crystal, symmetry, case, theory, remark, energy ħω_pl of the lowest plasma resonance (highest-conductivity or mean polarisation) [eV]
Sb, Im-3m, -, "r2SCAN+rVV10, for the best-conducting or the mean polarisation", -, 16.00
SrNi2Si, P63/mmc, -, "r2SCAN+rVV10, for the best-conducting or the mean polarisation", -, 4.14
In8Se, I4/mmm, -, "r2SCAN, for the best-conducting or the mean polarisation", -, 11.67
Ti8C3N4, C2/m, -, "r2SCAN+rVV10, for the best-conducting or the mean polarisation", above a zero of ε1 at 2.32 eV that is too damped to count, 12.43
Tc2Al, I4/mmm, -, "r2SCAN, for the best-conducting or the mean polarisation", above a zero of ε1 at 0.80 eV that is too damped to count, 18.86
Pd2Al, Pnma, -, "r2SCAN, for the best-conducting or the mean polarisation", above a zero of ε1 at 4.18 eV that is too damped to count, 15.68
Sc4Rh7As6, Im-3m, -, "r2SCAN, for the best-conducting or the mean polarisation", above a zero of ε1 at 0.54 eV that is too damped to count, 20.15
Pr2Cd5, Ibam, -, "r2SCAN, for the best-conducting or the mean polarisation", above a zero of ε1 at 1.20 eV that is too damped to count, 9.99
MgTi2O4, R3m, -, "r2SCAN, for the best-conducting or the mean polarisation", above a zero of ε1 at 0.41 eV that is too damped to count, 1.85
Mg2Pd3In3, P63/mcm, -, "r2SCAN, for the best-conducting or the mean polarisation", -, 11.91
Cu3In, P63/mmc, "wavelength: 633, thickness: 10", "PBEsol, for the best-conducting or the mean polarisation", above a zero of ε1 at 2.33 eV that is too damped to count, 12.70
hafnium silicon telluride (HfSiTe), P4/nmm, -, "r2SCAN, for the best-conducting or the mean polarisation", above a zero of ε1 at 1.43 eV that is too damped to count, 18.66
FeAl5, I4/mcm, -, "r2SCAN, for the best-conducting or the mean polarisation", above a zero of ε1 at 0.54 eV that is too damped to count, 16.85
ErOsGa3, Pm-3m, -, "r2SCAN, for the best-conducting or the mean polarisation", above a zero of ε1 at 1.04 eV that is too damped to count, 17.21
NiAuGe2, P-3m1, -, "r2SCAN, for the best-conducting or the mean polarisation", -, 17.78
Ti2ON, P4/mmm, -, "r2SCAN, for the best-conducting or the mean polarisation", -, 3.75
titanium aluminum carbide 312 (Ti3AlC2), P63/mmc, -, "r2SCAN+rVV10, for the best-conducting or the mean polarisation", above a zero of ε1 at 1.08 eV that is too damped to count, 16.56
Th2AlH4, I4/mcm, -, "r2SCAN, for the best-conducting or the mean polarisation", above a zero of ε1 at 1.18 eV that is too damped to count, 15.68
HfTaN, P4/nmm, "wavelength: 555, thickness: 200", "PBEsol, for the best-conducting or the mean polarisation", above a zero of ε1 at 2.74 eV that is too damped to count, 19.21
tau-Ni20Al3B6, -, -, "r2SCAN, for the best-conducting or the mean polarisation", above a zero of ε1 at 0.40 eV that is too damped to count, 12.75
CuAlOTe, P4/nmm, -, "r2SCAN, for the best-conducting or the mean polarisation", above a zero of ε1 at 1.98 eV that is too damped to count, 11.89
TiMo3N4, Pm-3m, -, "r2SCAN, for the best-conducting or the mean polarisation", above a zero of ε1 at 3.80 eV that is too damped to count, 12.51
La3Sn4, Cmcm, -, "r2SCAN, for the best-conducting or the mean polarisation", above a zero of ε1 at 0.32 eV that is too damped to count, 12.76
TaNbW, Fmm2, -, "r2SCAN, for the best-conducting or the mean polarisation", above a zero of ε1 at 2.45 eV that is too damped to count, 23.34